Simulation summary

Q: What does HSE06 on r²SCAN+rVV10 geometries give for a 6-layer stack of BN in Ab Bc Ab Bc Ca Ab stacking (stacking notation starts at the bottom, capitals mark anions) (remark: not checked against measurements)?
A: The atom-averaged electrostatic potential of layer 2 minus that of layer 1 (counting from the bottom) is 130.7 mV, the atom-averaged electrostatic potential of layer 3 minus that of layer 2 (counting from the bottom) is -109.8 mV, the atom-averaged electrostatic potential of layer 4 minus that of layer 3 (counting from the bottom) is 115.6 mV, the atom-averaged electrostatic potential of layer 5 minus that of layer 4 (counting from the bottom) is 116.6 mV and the atom-averaged electrostatic potential of layer 6 minus that of layer 5 (counting from the bottom) is 90.0 mV.

Task: estimate the r²SCAN+rVV10 result for a 3-layer stack of α-In2Se3-type Ga2Se3 (fourfold side down) in AbBcA BcCaB CaAbC stacking (stacking notation starts at the bottom, capitals mark anions) (remark: not checked against measurements; rough, as the gap is nearly or fully closed).
Answer: atom-averaged electrostatic potential of layer 2 minus that of layer 1 (counting from the bottom) -748.1 mV, Δne transferred upwards from layer 1 to layer 2 -13.14 ×10¹² cm⁻², atom-averaged electrostatic potential of layer 3 minus that of layer 2 (counting from the bottom) -716.2 mV and Δne transferred upwards from layer 2 to layer 3 -13.52 ×10¹² cm⁻²